Calculated properties

When monoclinic K2MgPd2O6 (C2/m, monoclinic) is calculated with r2SCAN with spin–orbit coupling, the r2SCAN gap with the coupling is 1.93 eV.

We ran r2SCAN with spin–orbit coupling on monoclinic Cs2Sr3Br8 (C2/m, monoclinic) and found that its r2SCAN gap with the coupling is 5.10 eV.

When orthorhombic KBe2PH2 (Cmcm, orthorhombic) is calculated with r2SCAN with spin–orbit coupling, the r2SCAN gap with the coupling is 2.92 eV.

When cubic Rb3SeF (Pm-3m, cubic) is calculated with r2SCAN with spin–orbit coupling, the r2SCAN gap with the coupling is 2.61 eV.

When BaZn3Sn4O12 (Im-3) is calculated with r2SCAN with spin–orbit coupling, the r2SCAN gap with the coupling is 1.88 eV.

We ran r2SCAN with spin–orbit coupling on cubic Cs2HgSiF6 (Fm-3m, cubic) and found that its r2SCAN gap with the coupling is 5.02 eV.

When tetragonal ZnO (I4cm, tetragonal) is calculated with r2SCAN with spin–orbit coupling, the r2SCAN gap with the coupling is 1.36 eV. In experiments on ZnO (wurtzite, P63mc), the band gap is 3.37 eV (bulk).

When hexagonal W2MoS6 (P-6m2, hexagonal) is calculated with r2SCAN with spin–orbit coupling, the r2SCAN gap with the coupling is 1.03 eV.

When tetragonal BaSO4 (I41/amd, tetragonal) is calculated with r2SCAN with spin–orbit coupling, the r2SCAN gap with the coupling is 6.63 eV.

When TlSr2Al2F11 (I4/mmm) is calculated with r2SCAN with spin–orbit coupling, the r2SCAN gap with the coupling is 6.04 eV.

We ran r2SCAN with spin–orbit coupling on tetragonal TaCl4F (I-4, tetragonal) and found that its r2SCAN gap with the coupling is 3.36 eV.

We ran r2SCAN with spin–orbit coupling on orthorhombic CaYAuS3 (Cmcm, orthorhombic) and found that its r2SCAN gap with the coupling is 1.86 eV.